We ran HSE06 on r2SCAN geometries (VASP) on Se_N at the ISF on the (111) plane in AlN [No. 216] (charge state +1) (remark: not checked against measurements; uncertain by about 0.02 eV from the potential step across the fault) and found that its dopant segregation energy at the site closest to the fault plane, taken from the side of the polar fault with the lower dopant energy, negative values meaning segregation is favored is 0.550 eV and its dopant segregation energy at the most favorable site near the fault, taken from the side of the polar fault with the lower dopant energy, negative values meaning segregation is favored is -0.130 eV.

We ran rev-vdW-DF2 on one Sb atom filling a single Si vacancy in the uppermost plane of the Co/Si-terminated CoSi (100) facet (remark: this method missed its lab check on pure metals) and found that its segregation energy relative to the equivalent site 4.4 Å below the surface (negative if this site is favored) is -2.76 eV.

We ran PBEsol on r2SCAN geometries on substitutional Ir on the Cu site at the maximum of the generalized stacking fault energy (GSFE) curve for 1/2[1-10] slip on the (110) plane in Cu [No. 225] (remark: not checked against measurements) and found that its segregation energy at the site closest to the fault plane (negative = bound) is 0.283 eV and its minimum segregation energy among sites near the fault, negative if attractive is 0.004 eV.

We ran PBEsol on r2SCAN geometries on Se_Ir at the ISF on the (111) plane in Ir [No. 225] (remark: not checked against measurements; a lower structure may be missing) and found that its segregation energy at the site closest to the fault plane (negative = bound) is -0.358 eV.

When Na_i at the (0001) single Shockley SF (4,2) in SiC [No. 186] (6H, Zhdanov sequence towards the Si face, q = +1) is calculated with r²SCAN (remark: not checked against measurements), the energy of segregation from the guest's lower-energy side of the polar fault to its preferred site within or next to the fault (negative when bound) is 0.044 eV.

We ran HSE06 on r2SCAN geometries (VASP) on interstitial H at the extrinsic stacking fault on (111) in GaAs [F-43m] (charge +1) (remark: not checked against measurements; uncertain by about 0.005 eV from the potential step across the fault) and found that its energy of segregation from the guest's lower-energy side of the polar fault to its preferred site within or next to the fault (negative when bound) is -0.050 eV.

When substitutional Ta on the Ru site at the maximum of the generalized stacking fault energy (GSFE) curve for 1/3[-12-10] slip on the (10-10) plane in Ru [No. 194] is calculated with r²SCAN (remark: not checked against measurements; the reference site may not be converged), the segregation energy at the site closest to the fault plane (negative = bound) is -0.548 eV.

When Ag_Zn at the (10-10) IDB* inversion domain boundary in ZnO [No. 186] (charge state -1) is calculated with PBEsol on r2SCAN geometries (remark: not checked against measurements), the segregation energy at the site closest to the fault plane (negative = bound) is -0.147 eV.